Calculated properties

At the DFT-PBEsol level, TaNb2CP2 (Cm) (remark: doubtful: it includes the strain energy of another functional's geometry) shows an E_form of -0.7 eV per atom.
At the DFT-PBEsol level, Al₂TaNbO₈ (Imm2) shows a volume of 10 Å³/atom.
According to DFT-PBE, WNb₂ (Fmmm) has an electronic density of states near the Fermi level (within about 0.2 eV) of 0.892 states/eV per atom and an average Fermi velocity of 5.782 10⁵ m/s.
At the DFT-PBE level, Fe2RuNiB2 (Fmm2) shows an E_form of -0.2 eV per atom.
According to DFT-r2SCAN, Ga₂Al₂AsSb₃ (R3m) (-1.5% uniaxial strain along [0001]) has a volume of 27 Å³/atom.
At the DFT-PBE level, Sb₃GaAs₄ (P3m1) shows an electronic density of states near the Fermi level (within about 0.2 eV) of 0.319 states/eV per atom.
At the revPBE level, BaSrHf₂O₆ (Fm3̄m) (-3.6% biaxial strain in the (001) plane) shows a theoretical band-gap energy of 3.7 eV.
At the DFT-PBE level, In₃AlO₆ (R3) (+5.4% shear strain between [1-100] and [0001]) shows a strain energy per atom of 7.063 meV atom⁻¹ and a σ_shear of 3.450 GPa.